DFT results

A neutral Al-on-Sc antisite (site 2 of 2) in YSc4AlN6 (C2/m) (36-atom cell, from the pure elements) was studied in DFT (LDA) (remark: doubtful: it includes the strain energy of another functional's geometry), where its formation energy E_f equals 2.13 eV.

Within DFT-PBEsol, the (100) surface of U3O8 (Cmmm) (6.9 Å film) is found to have a max. atomic spin moment ms of 0.615 μ_B.

cubic scandium aluminum oxide Sc6Al2O (Fm-3m) was studied in optB86b-vdW, where its N(E) within ~0.4 eV of EF equals 0.976 states/eV per atom.

Co3PtNi2 (I41/amd) was studied in DFT (r2SCAN), where its elastic stiffness c13 equals 194.4 GPa, its elastic stiffness c33 equals 313.6 GPa, its elastic stiffness c44 equals 164.8 GPa, its max. atomic spin moment ms equals 2.039 μ_B, its Poisson's ratio (Hill) equals 0.292 and its longitudinal sound speed in the polycrystalline material equals 5.604 km/s.

Ti2Cu (Fmmm) was studied in DFT (r2SCAN), where its volume per atom equals 15.2 Å3/atom.

Neutral Vac_As in monoclinic Ba4AsSe2 (P21/m) (periodic cell with 28 atoms) was studied in DFT (r2SCAN), where its N(E) within ~0.4 eV of EF equals 0.684 states/eV per atom.

The (100) surface of TiPt2Cu (I4/mmm) (3.9 Å film) was studied in EAM (force field), where its surface formation energy equals 2.22 J m-2.

Within HSE06+D3, Sb_Se in orthorhombic selenium dioxide (SeO2) (P212121) (1 of 8 replaced) is found to have a theoretical largest gap near EF of 2.663 eV, a theoretical occupied-unoccupied gap of 1.381 eV, a net spin magnetization integrated over the cell of 1 μ_B and a max. atomic spin moment ms of 0.382 μ_B.